Calculated properties

formula & case & theory & remark & IR band intensity per simulation cell (sum over both field directions parallel to the surface) [km/mol] \\
\hline
(101) surface of α-cristobalite SiO$_{2}$ with 4.9 Q³ silanols/nm² & band of the symmetric Al-C stretch of CH3 bonded to Al (mixed with the rock of CH3 bonded to Al; the higher in wavenumber of 2 such; one mode per cell) at the reacting site after the step O-SiMe3* + Al2Me6 → O-Al2Me5* + SiMe4 (earlier: SiMe3(NMe2) binds at O-H and loses NMe2 as HNMe2), 1.6 nm² cell & GGA-PBEsol & not checked against measurements; the product may have lower forms; rough, from few k-points & 62 \\